Computed values

PBEsol predicts that BaRh₂O₆ (space group #162) has a minimum optical phonon frequency ω_min at the Γ point (imaginary modes negative) of 88.61 cm⁻¹.
r2SCAN predicts that SrCuH₃ (space group #36) has a minimum optical phonon frequency ω_min at the Γ point (imaginary modes negative) of 96.75 cm⁻¹, a mean electronic dielectric constant ε∞ of 5.594 and a static refractive index n(0) averaged over directions of 2.365.
PET-OMat-S (machine-learned potential) predicts that Ni5Ag3 (space group Cmmm) has a minimum optical phonon frequency ω_min at the Γ point (imaginary modes negative) of 73.11 cm⁻¹.
r2SCAN predicts that Sc₄Ru (space group #87) has a minimum optical phonon frequency ω_min at the Γ point (imaginary modes negative) of 113.9 cm⁻¹.